Computed values

compound	system	theory	remark	adsorption energy (Si taken from solid Si, negative if exothermic) [eV]
Si adsorbed on Al-terminated NiAl(100)	1.5 Si/nm², most stable site	BEEF-vdW on rescaled rev-vdW-DF2 geometries	the same calculation in rev-vdW-DF2 missed its lab check on pure metals; the clean slab may be magnetic	-0.88